DFT results

1. Mg3 Ni1 O4 [Cm]: r2SCANh computed least direct gap 3.26 eV, density 3.45 g/cm³, energy above competing phases 228 meV/atom
2. Cs1 Li1 Na1 Sb1 [Pmn2_1]: r2SCAN+rVV10 volume 35 Å³/atom
3. Ge2 Nb1 [Pnma]: r2SCAN meta-GGA net moment 0.0 μB/atom
4. ordered Cd0.75Zn0.25O [Pmn2_1]: r2SCAN+rVV10 volume 13 Å³/atom
5. La4AlN3 [P4/nmm]: r2SCAN meta-GGA net moment 0.0 μB/atom
6. Ag1 Al1 Be1 Se3 [P2_1]: r2SCAN+rVV10 net moment 0.0 μB/atom
7. ordered PbMg0.5Zn3.5SnO4(001) slab [P1]: r2SCAN meta-GGA (remark: on the MgO side of (001), O next to Mg, H to O) energy of H2O's fragments side by side in r2SCAN -1.57 eV
8. Os1 Pd1 Re3 Ti5 [Pm]: r2SCAN meta-GGA shear modulus 106 GPa, Young's modulus 274 GPa
9. Bi2 Pd1(010) slab [Pnnm]: r2SCAN meta-GGA work function 4.3 eV
10. Li5 Na1 O3 [P4/nmm]: r2SCAN meta-GGA net moment 0.0 μB/atom
11. double perovskite La2MgGeO6, element: O, temperature: 1200, vacancies: 4: PET-MAD corrected by r2SCAN+U, by classical dynamics log10 of O's tracer diffusion coefficient (or its upper limit) at 1200 K with 4% of its sites empty, in dynamics under a potential corrected by DFT -6.08 cm²/s, log10 of O's ionic conductivity (or its upper limit) at 1200 K with 4% of its sites empty, in dynamics under a potential corrected by DFT -0.56 S/cm, activation energy of O's diffusion with 4% of its sites empty, in dynamics under a potential corrected by DFT 0.48 eV
12. Al2 Si1 Zr3 [Cmcm]: r2SCAN meta-GGA mean energy of a set of vacancies 2.70 eV